formula & system & method & remark & d_NN between a substituted site and the rest of the film [Å] \\
\hline
Zn & (10-10) film, about 12 Å thick, with Ag for the outermost Zn & DFT-PBE & doubtful & 2.871 \\